According to hybrid DFT (HSE06), gallium vacancy near the heterointerface of pseudomorphic Al0.5Ga0.5N grown on GaN(0001) (6.0 Å deep in Al0.5Ga0.5N, from interface 2 (N-polar (000-1) GaN against Al0.5Ga0.5N), 4-fold N coordinated) (remark: one site in one model; a broken-symmetry spin state) has a net spin magnetic moment in charge state +1 of 0.00 μB, a shortest N···N separation across the vacancy, charge state +1 of 3.57 angstrom and a largest atomic Hirshfeld spin population, on N, charge state +1 of 0.74 μB.
According to hybrid DFT (HSE06), V_O plus 2 N replacing 2 neighboring O, near the a-Al2O3/a-InGaZn4O7 heterointerface (d_int = 0.1 Å (in a-Al2O3, from interface #1)) (remark: one site in one model; the defect moves or rebonds away from this site) has a net spin magnetic moment in charge state +2 of 0.00 μB.
At the hybrid DFT (HSE06) level, a Si dangling bond (backed by three Si) near the interface of SiO2 on Si(001) under 1.5% biaxial tension (at a depth of 0.9 Å in the Si from interface 2) (remark: one site in one model) shows a net spin magnetic moment in charge state +1 of 0.00 μB, a shortest bond distance from the Si atom, to a neighboring Si, charge state +1 of 2.336 angstrom and an IAO charge on the silicon atom (q = +1) of 0.26 e.
According to hybrid DFT (HSE06), a vacant Si site near the SiO2/4H-SiC interface, SiO2 on both polar faces (SiC side of interface 2 between C-face 4H-SiC(000-1) and SiO2, depth 3.8 Å, site with bonds to 4 C) (remark: one site in one model) has a net spin magnetic moment in charge state -3 of 1 μB, a shortest C···C separation across the vacancy, charge state -3 of 3.31 angstrom and a largest atomic Hirshfeld spin population, on C, charge state -3 of 0.56 μB.
At the hybrid DFT (HSE06) level, hydrogen interstitial near the heterointerface of an amorphous HfO2 film on amorphous InGaZn4O7 (amorphous InGaZn4O7 layer, 3.9 Å away from interface 2, bonded to 1 oxygen when the charge is +1 and to 2 zinc when it is -1) (remark: one site in one model) shows a net spin magnetic moment in charge state -1 of 0.00 μB, a shortest bond distance from the H atom, to a neighbouring Zn, charge state -1 of 1.658 angstrom and an IAO charge on the hydrogen atom (q = -1) of -0.58 e.
According to hybrid DFT (HSE06), an O vacancy decorated with 2 H atoms close to the a-Al2O3/bixbyite-In2O3(001) interface (d_int = 0.1 Å (in a-Al2O3, from interface #1)) (remark: one site in one model; the passivant doesn't stay bonded at the defect) has a net spin magnetic moment in charge state +3 of 1 μB and a largest atomic Hirshfeld spin population, on In, charge state +3 of 0.37 μB.
According to hybrid DFT (HSE06), a missing nitrogen atom near the interface of Al0.25Ga0.75N coherently grown on GaN(0001) (depth 6.2 Å in GaN, interface 2 = N-polar (000-1) GaN meeting Al0.25Ga0.75N, 4 Ga nearest neighbours) (remark: one site in one model) has a net spin magnetic moment in charge state +2 of 1 μB, a shortest Ga···Ga separation across the vacancy, charge state +2 of 3.51 angstrom and a largest atomic Hirshfeld spin population, on Ga, charge state +2 of 0.15 μB.
At the r2SCAN+rVV10 level, one Br atom on free-standing monolayer h-BN with a single N vacancy (the relaxed defect's two sides differ, and one is called the upper, at the transition state for passing through) shows a net spin magnetic moment μs of 2 μB.
At the DFT (r2SCAN) level, an extra Sn atom in amorphous SiOₓ with x = 1.5 (charge +1, mean over cells' lowest sites) (remark: the glass is a bond-switching model) shows a total spin moment M_tot of 1 μB.
According to HSE06-D3(BJ) on r2SCAN+rVV10 geometries, one H2 molecule on free-standing monolayer h-BN with a single B vacancy (in its physisorption well) (remark: the molecule can also react with the sheet) has a net spin magnetic moment μs of 1 μB, a size of the largest atomic moment that opposes the main one (in its PAW sphere) of 0.57 μB, a size of the largest atomic moment (in its PAW sphere) of 0.62 μB and a theoretical electronic bandgap at the Gamma point (periodic sheet, 71 atoms) of 2.17 eV.
According to hybrid DFT (HSE06), a vacant O site with 2 neighboring Hf exchanged for 2 Al near the boundary between an amorphous HfO2 film and the underlying amorphous In2O3 (d_int = 1.0 Å (in a-HfO2, from interface #1)) (remark: one site in one model) has a net spin magnetic moment in charge state 0 of 0.00 μB.
At the hybrid DFT (HSE06) level, a V_Ga + 2H complex near the amorphous HfO2/amorphous InGa3Zn2O8 interface (d_int = 3.0 Å (in a-InGa3Zn2O8, from interface #1)) (remark: one site in one model) shows a net spin magnetic moment in charge state -1 of 0.00 μB.
According to r2SCAN+rVV10, free-standing graphene with a six-atom hole (one ring) whose 6 rim atoms are replaced by N (in a periodic sheet of 66 atoms) has a net spin magnetic moment μs of 0.00 μB, a radius of the widest straight channel through the sheet (to the nuclei) of 2.84 Å, an out-of-plane buckling of 0.00 Å and a largest displacement of an atom as the defect relaxes of 0.07 Å.
At the hybrid DFT (HSE06) level, Ge on S's site in free-standing monolayer GeS (puckered) (remark: the same atoms are lower as another defect; such sites, shapes and spins missed their lab check) shows a total spin moment, charge state +2 of 0.0 μB, a total spin moment, charge state +1 of 1 μB, a total spin moment, charge state 0 of 0.0 μB, a total spin moment, charge state -1 of 1 μB and a total spin moment, charge state -2 of 0.0 μB.
At the hybrid DFT (HSE06) level, substrate-free 1L-BiOCl with one adsorbed O atom (remark: the same atoms are lower as another defect; such sites, shapes and spins missed their lab check) shows a total spin moment, charge state +2 of 0.0 μB, a total spin moment, charge state 0 of 0.0 μB, a total spin moment, charge state -1 of 1 μB and a total spin moment, charge state -2 of 0.0 μB.
According to hybrid DFT (HSE06), free-standing 1T-PtSe2 monolayer with Fe at the Pt site (remark: may be a broken-symmetry spin state; such sites, shapes and spins missed their lab check) has a total spin moment, charge state 0 of 2 μB.
According to hybrid DFT (HSE06), H interstitial (H_i) near the interface, m-HfO2(001) on a-SiO2 (amorphous SiO2 layer, 1.5 Å away from interface 1, bonded to 1 oxygen when the charge is +1 and to 1 silicon when it is -1) (remark: one site in one model; the H stays a proton, with its electrons on the stack's own atoms) has a net spin magnetic moment in charge state 0 of 1 μB, a shortest bond distance from the H atom, to a neighbouring O, charge state 0 of 0.962 angstrom, an IAO charge on the hydrogen atom (q = 0) of 0.44 e and a largest atomic Hirshfeld spin population, on Hf, charge state 0 of 0.33 μB.
At the hybrid DFT (HSE06) level, an N vacancy with added F near the interface of Al2O3 on GaN(0001) (1.5 Å deep in GaN, interface 1, Ga-face (0001) GaN/Al2O3) (remark: one site in one model) shows a net spin magnetic moment in charge state 0 of 0.00 μB, a shortest bond distance from the F atom, to a neighbouring Ga, charge state 0 of 1.895 angstrom and an IAO charge on the fluorine atom (q = 0) of -0.45 e.
At the hybrid DFT (HSE06) level, an O vacancy near the interface of orthorhombic Hf0.5Zr0.5O2(100) on amorphous SiO2 (0.4 Å into the orthorhombic Hf0.5Zr0.5O2 from interface 2, at a site bonded to 1 Hf + 1 Zr) (remark: one site in one model) shows a net spin magnetic moment in charge state +1 of 1 μB, a d_min(Hf-Zr) across the vacancy, q = +1 of 3.44 angstrom and a largest atomic Hirshfeld spin population, on Zr, charge state +1 of 0.38 μB.
According to hybrid DFT (HSE06), V_O near the a-SiO2/a-InGaZnO4 interface, model 2 (interface 1, depth 1.7 Å into a-SiO2, 2 silicon neighbors) (remark: one site in one model) has a net spin magnetic moment in charge state +1 of 1 μB, a shortest Si···Si separation across the vacancy, charge state +1 of 4.21 angstrom and a largest atomic Hirshfeld spin population, on Si, charge state +1 of 0.69 μB.
According to hybrid DFT (HSE06), O_i near the interfaces of HfO2 with a SiO2 interlayer on Si(001) (1.4 Å into the amorphous SiO2 from interface 1, the upper (001) face of Si against SiO2, bonded to 2 Si at charge 0) (remark: one site in one model; the defect moves or rebonds away from this site) has a net spin magnetic moment in charge state 0 of 0.00 μB, a shortest bond distance from the O atom, to a neighbouring Si, charge state 0 of 1.609 angstrom and an IAO charge on the oxygen atom (q = 0) of -0.91 e.
According to RPBE-D3(0) on r2SCAN+rVV10 geometries, one nitrogen atom on suspended defect-free monolayer 1H-MoS2 (as landed) has a net spin magnetic moment μs of 1 μB.
According to hybrid DFT (HSE06), an N vacancy near the Si3N4/GaN interface, polar faces of GaN (depth 4.0 Å in a-Si3N4 from interface 2 with the N face (000-1) of GaN, site with 3 Si neighbours) (remark: one site in one model) has a net spin magnetic moment in charge state +2 of 1 μB, a shortest Si···Si separation across the vacancy, charge state +2 of 3.03 angstrom and a largest atomic Hirshfeld spin population, on Si, charge state +2 of 0.48 μB.
At the hybrid DFT (HSE06) level, Hf_Mo–V_Se complex in free-standing monolayer 2H-MoSe2 (remark: the spin is unsure; such sites, shapes and spins missed their lab check) shows a total spin moment, charge state 0 of 2 μB.